{"formula": "ordered AlP0.75As0.25", "sg": "#156", "case": "(11-20) face, 3.9 Å thick", "xc": "HSE", "IP [eV]": 6.40}
{"formula": "AlHg2AgS4", "sg": "#121", "xc": "HSE", "calculated largest spacing between adjacent energy levels near the Fermi level [eV]": 1.574, "calculated highest occupied to lowest unoccupied eigenvalue gap [eV]": 1.574}
{"formula": "Pt2Nb", "sg": "#71", "case": "Sb atom occupying a Nb lattice site (Sb(Nb)), 1 of 9 replaced", "xc": "PET-MAD-S 1.6 (machine-learned potential)", "substitution energy E_sub [eV]": 1.85}
{"formula": "CoGa4Al", "sg": "I4/mcm", "case": "Pb substituting for Al, 1 in 4", "xc": "rMS-RPBEl", "DOS near E_F (about ±0.4 eV) [states/eV per atom]": 0.345}